Formula & Symmetry & Case & Functional & Remark & Result \\
\hline
CHF2 adsorbed on Rh(111) & - & - & rev-vdW-DF2 & this method missed its lab check & formation energy relative to HF(g), CH4(g) and H2(g) 1.75 eV \\
theta-Al2O3 & C2/m & F on O's site next to a vacancy of O, in the lowest form on its migration path & r2SCAN & a doubtful electronic state; not checked against measurements & relaxation volume ΔV_rel of the +1 charge state, Fermi energy at the valence band edge -0.8 Å^3; defect relaxation volume in charge state +1 at EF = E_CBM 6.4 Å^3 \\